formula & space group & case & theory & remark & result \\
\hline
bare copper(111) & - & reaction [CH3S]* + HfCp(NMe2)3 → NMe2* + [CH3S]Hf(C5H5)(NMe2)2 (HfCp(NMe2)3 = (cyclopentadienyl)tris(dimethylamido)hafnium) at a full inhibitor layer of methanethiol (bound by MeSH → CH3S* + ½ H2; 6.1 per nm²), less one molecule per cell,, 1.48 nm² of surface per supercell & r2SCAN+rVV10 & not checked against measurements & transition-state energy (relative to the separated reactants) 0.63 eV; activation barrier (from the adsorbed state) 1.52 eV; reaction energy (from the separated reactants to the adsorbed products) 0.21 eV; reaction energy (from the separated reactants to the separated products) 1.17 eV \\
gallium arsenide & - & Pd interstitial ($\mathrm{Pd_{i}}$), chemical potentials referenced to the elemental phases & r2SCAN with HSE06 band edges & a lower state may be missing; not checked against measurements & formation energy with Fermi level in mid gap 1.33 eV; most stable charge with Fermi level in mid gap 0.00 e \\
wurtzite GaN & P63mc & interstitial O, net spin 1 μB at charge +1 and 0 μB at charge 0 & DFT (r2SCAN) & the same atoms are lower as another defect; other motions may carry the capture; from an extrapolated curve; such barriers missed their lab check, and real ones can be far lower & Marcus capture barrier (electron capture at charge +1) 0.15 eV \\
gas-phase DEA reaction RuO(OH)$_{2}$ + e⁻ → Ru(OH)$_{2}$⁻ + O & - & - & B2GP-PLYP-D3(BJ)//ωB97X-D3(BJ) & not checked against measurements; a ground state's spin is unsure & thermochemical threshold energy at 0 K 3.33 eV \\
amorphous InGaZnO4 of low density (5.24 g/cm³) & - & O atom (bonded to 1 In and 2 Ga at 1.89 to 2.19 Å), defect-free, quenched sample 4 & r2SCAN with semicore states & such values missed their lab check; a learned potential made the glass & quadrupole coupling C_Q of ¹⁷O 5.38 MHz \\
amorphous SiO2 with one OH group to six Si (modelled as Si36O75H6) & - & reaction Si-OH + HCl → Si-Cl + H2O of one molecule with one Si-OH bond, at one 1.61 Å bond picked for a low transition state, with the attacked Si bonded to 4 O, and the leaving O to 1 H and 1 Si at an angle of 125° to the bond & PBE0-D3(BJ) on r2SCAN+rVV10 geometries & not checked against measurements; the glass is a bond-switching model & energy of the molecule beside the bond before it reacts (relative to the free gas and the empty glass) -0.26 eV \\
reaction of adsorbed TiI4 with adsorbed AlH2 to give adsorbed AlH2I and adsorbed TiI3 on Al-terminated γ-TiAl(110) & - & - & r2SCAN+rVV10//rev-vdW-DF2 & this method puts whole depositions too far uphill; the energy of spin polarization is rev-vdW-DF2's; an adsorbed state has a lower form, perhaps behind a barrier; a bond is so stretched that an adsorbate may be little more than its pieces; the slab's lower magnetic state isn't used & reaction energy (each species adsorbed separately) -2.02 eV \\
fluorite-type PtAl2 & Fm-3m & r2SCAN structure & HSE06 + Boltzmann transport with a constant mean free path & the same calculation in r2SCAN missed its lab check & apparent carrier density from the size of the mean Hall coefficient at 295 K 12.0 ×10²² cm⁻³; Hall mobility at 295 K per nm of mean free path 0.640 cm²/(V s) \\
gas-phase negative ion formation via e⁻ + CFCl$_{2}$Br → CFCl$_{2}$ + Br⁻ & - & - & CCSD(T)//ωB97X-D3(BJ) & not checked against measurements & thermochemical threshold energy at 0 K -0.75 eV \\
gadolinium- and germanium-doped Pca2_1 ZrO$_{2}$ with the two dopants on 12.5% and 6.25% of the cation sites respectively and 3.12% of the O sites vacant for charge compensation & - & σ = 0, single SQS configuration, Zr$_{26}$Gd$_{4}$Ge$_{2}$O$_{62}$ & DFT (PBEsol) & the polar phase is strongly distorted & mean static permittivity (at fixed strain) 34.2; static permittivity along the long axis a (at fixed strain) 23.1; static permittivity along b (at fixed strain) 30.4; static permittivity along the polar axis c (at fixed strain) 49.1 \\
bare Ge(100), with buckled dimers (p(2×2)) & - & C atom (bonded to 3 H and C) of intact adsorbed EtOH, coverage 0.78 per nm² & HSE06 ΔSCF on r2SCAN+rVV10 geometries & not checked against measurements & core-level C 1s binding-energy shift (relative to C bonded to 3 H and C in gaseous EtOH) -0.29 eV \\
β-gallium oxide & C2/m & pair made of Ga-site Ge and a H interstitial ($\mathrm{Ge_{Ga}}$–$\mathrm{H_{i}}$), lowest-energy configuration for each charge state & DFT (r2SCAN) & not checked against measurements & lowest principal value of the elastic dipole (positive if it expands the crystal) (charge 0) -0.7 eV; middle principal value of the elastic dipole (positive if it expands the crystal) (charge 0) 5.4 eV; highest principal value of the elastic dipole (positive if it expands the crystal) (charge 0) 7.7 eV \\
gas-phase addition reaction of MoOCl$_{3}$ with BH$_{3}$ giving MoH(BH$_{2}$O)Cl$_{3}$ & - & - & transition-state theory with Eckart tunneling on PW6B95-D3(BJ)//ωB97X-D3(BJ) & not checked against measurements; part of the path wasn't followed, so the barrier may be higher; overstated, as the saddle lies below the reactants; may be far slower at low pressure & log10 of the rate constant in cm³ molecule⁻¹ s⁻¹ (100 °C, high-pressure limit) -11.0; log10 of the rate constant in cm³ molecule⁻¹ s⁻¹ (200 °C, high-pressure limit) -11.6; log10 of the rate constant in cm³ molecule⁻¹ s⁻¹ (300 °C, high-pressure limit) -11.9; log10 of the rate constant in cm³ molecule⁻¹ s⁻¹ (400 °C, high-pressure limit) -12.1 \\
the reaction Ir(acac)3* → Ir(CH3C(O)CHC(CH2)O)(acac)2* + H* on Si-terminated IrSi(011) (axes b < a < c) & - & acac: acetylacetonate & harmonic transition-state theory on rev-vdW-DF2 & this method missed its lab check on barriers; the barrier may be too low, as DFT didn't follow the whole path & log10 of the forward rate constant in s⁻¹ (200 °C) 1.0; log10 of the forward rate constant in s⁻¹ (300 °C) 2.9; log10 of the forward rate constant in s⁻¹ (400 °C) 4.2; log10 of the backward rate constant in s⁻¹ (300 °C, per site at unit coverages) -8.9; log10 of the reaction probability per collision from the gas (300 °C) -1.5 \\
PtSi & Pnma & off-center B on Pt's site & r2SCAN + defect scattering theory & not checked against measurements; the crystal distorts easily, so it may depend on the cell; a host atom left its site as it relaxed & residual resistivity in the dilute limit (averaged over directions) 48.7 μΩ cm per at.% \\
the reaction cyclo[C(C(CH)(CH3))CHCHC(CH2)CHCH]* + O* → cyclo[C(C(C)(CH3))CHCHC(CH2)CHCH]* + OH* on Ru(0001) & - & - & optB88-vdW//rev-vdW-DF2 & not checked against measurements & reaction energy (each species adsorbed separately) 0.35 eV \\
EtCp adsorbed on Rh(211) & - & - & rev-vdW-DF2 & - & shortest bond from adsorbate C to surface Rh 2.17 Å; longest C-C bond length within the adsorbate 1.52 Å \\
hafnium silicate & I4$_{1}$/amd & Si vacancy defect ($\mathrm{Vac_{Si}}$), spin state with total moment 3 μB for defect charge +1 and 2 μB for defect charge 0 & DFT (r2SCAN) & the same atoms are lower as another defect; the spin is unsure & mass-weighted displacement ΔQ between the charge states (+1/0) 2.74 amu^½ Å; largest displacement of an atom between the charge states (+1/0) 0.28 Å \\
amorphous Si2N2O with 1.7 NH2, 3.4 OH and 3.4 NH per nm² & - & reaction O-H* + SiH3Cl → O-SiH3* + HCl, 1.18 nm² cell, gas at 10 Pa & transition-state theory on ωB97M-V//r2SCAN+rVV10 & r2SCAN+rVV10 missed its lab check on sticking probabilities; its edge-sharing tetrahedra may be unusually reactive; one patch of a glass that a learned potential made; the slab has a lower form; with estimated vibrations & log10 of the net rate per site in s⁻¹, ignoring competing reactions (150 °C) -3.1; log10 of the net rate per site in s⁻¹, ignoring competing reactions (250 °C) -2.5; log10 of the net rate per site in s⁻¹, ignoring competing reactions (350 °C) -2.0; log10 of the net rate per site in s⁻¹, ignoring competing reactions (450 °C) -1.7 \\
HfO$_{2}$:Ba (Pca2₁, 3.12% cation-site substitution, 1.56% of O sites vacant for charge balance) & - & unstressed, a single quasi-random Hf$_{31}$BaO$_{63}$ supercell, uniform P reversal in which polar and spacer layers trade places & r2SCAN+rVV10 & another path to the same state is lower & volume per cation site (at the transition state) 35.44 Å³; computed band gap (at the transition state) 4.63 eV \\
In$_{0.5}$Ga$_{0.5}$As(110) (clean surface) & - & etch step HF(g) → F (on 1 In) + H (on 1 As) (HF splitting its H-F bond, starting over In and As), simulation box with 1.46 nm² in-plane area & r2SCAN+rVV10 & the alloy is an ordered stand-in; charges from the smooth valence density & total Bader charge of the atoms that came from the gas (at the transition state) -0.50 e; total Bader charge of the atoms that came from the gas (with the products adsorbed) -0.91 e \\
a-InGaZnO (In:Ga:Zn = 2:1:2) & - & O atom (neighbours Ga at 1.85 Å (which has 4 O), Zn at 1.91 Å (4 O), Zn at 2.05 Å (5 O), Zn at 2.08 Å (5 O)), pristine, quenched model 3, 1 eV broadening, energies calibrated against the measured ZnO peak & r2SCAN with half a core hole & such values missed their lab check; a learned potential made the glass & onset of the O K-edge absorption (where the cross-section reaches 0.25 Mb) 533.02 eV; centroid of the O K-edge absorption (over 528 to 548 eV) 539.02 eV; peak energy of the O K-edge absorption (1st of 2 peaks) 535.5 eV; peak energy of the O K-edge absorption (2nd of 2 peaks) 542.1 eV \\
alpha-beryllium oxide & - & Be-site Si ($\mathrm{Si_{Be}}$), q = +2, defect density 1×10²⁰ cm⁻³, without phonon-carrier scattering & r2SCAN + T-matrix and Boltzmann transport & this method missed its lab check on dopants that give free carriers & mean phonon-defect scattering rate from the mass change alone (3 THz) 0.25 ns⁻¹; mean phonon-defect scattering rate from the mass change alone (4 THz) 0.93 ns⁻¹; mean phonon-defect scattering rate from the mass change alone (6 THz) 7.9 ns⁻¹; mean phonon-defect scattering rate from the mass change alone (8 THz) 57 ns⁻¹; mean phonon-defect scattering rate from the mass change alone (12 THz) 52 ns⁻¹; mean phonon-defect scattering rate from the mass change alone (16 THz) 76 ns⁻¹ \\
reaction CN* → C* + N* on Ni/Si-terminated NiSi(010) (axes b < a < c) & - & - & optB88-vdW//rev-vdW-DF2 & not checked against measurements & reaction energy (each species adsorbed separately) -0.47 eV \\